Simulation summary

Compound & System & Theory & Remark & Disproportionation energy U_eff for 2 D^q → D^(q+1) + D^(q−1), q = +1 [eV] \\
\hline
O on C's site near the interface of SiO2 on the polar faces of 4H-SiC & 0.5 Å into the 4H-SiC from interface 1, the Si face, (0001), of 4H-SiC against SiO2, at a site bonded to 4 Si & HISS & one site in one model; its depth differs with its charge; the same calculation in HSE06 missed its lab check & 0.65 \\